[r2SCAN+rVV10] clean diamond(001)-2×1, neutral Al atom on C's site, 1.01 nm² cell (remark: a structure isn't fully relaxed; includes a rearrangement of the surface; the dopant has lost some of that site's bonds): net Bader charge on the Al atom in the second atomic layer = 2.34 e
[r2SCAN+rVV10] zinc-blende cadmium telluride, point defect Al_i: net atomic charge of Al from Bader analysis, defect charge state +3 = 1.99 e